Computed values

[r2SCAN with HSE06 band edges] rutile (TiO2), Ag_Ti (remark: such peaks were too low in GaN): emission peak if radiative (hole capture at charge -3) = 1.23 eV